MACE-MPA-0 (machine-learned potential) predicts that Se1 Te1 W1 in P6$_{3}$mc, no. 186 (remark: doubtful: it includes the strain energy of another functional's geometry) has an E$_{f}$ of -0.32 eV per atom.
SevenNet-l3i5 (machine-learned potential) gives Ba2Rh2N3F3 in Fmm2 an E$_{f}$ of -1.26 eV per atom.
Stillinger-Weber (force field) predicts that Cd2 S1 Se1 in Cm, no. 8 (biaxial ε$_{∥}$ = +0.5%, (100) plane) has a strain energy per atom of 0.462 meV/atom and an average of the two in-plane principal stresses (tension taken as positive) of 0.567 GPa.
PBEsol predicts that Sb1 Si1 in P-6m2, no. 187 has an electronic density of states near the Fermi level (within about 0.2 eV) of 0.556 states/eV per atom.